Computed values

Formula & Space group & Case & Theory & Cubic anharmonic force as a percentage of the harmonic force at classical thermal displacements & 4ph percentage of the scattering rate of heat-carrying modes & Coherences' conductivity κ$_C$ as a percentage of total lattice thermal conductivity \\
\hline
Zr$_2$O(PO$_4$)$_2$ & Cmce & at a temperature of 600 K & DFT-r2SCAN & 18 & 29 & 28 \\
La2ZrO5 & Pnma & at 300 K & DFT-r2SCAN & 15 & 15 & 29 \\
double perovskite La$_2$FeCrO$_6$ & P2$_1$/c & at a temperature of 600 K & r²SCAN+U & 19 & 11 & 25 \\
TmAl$_3$(BO$_3$)$_4$ & R32 & at a temperature of 600 K & DFT-r2SCAN & 16 & 11 & 22 \\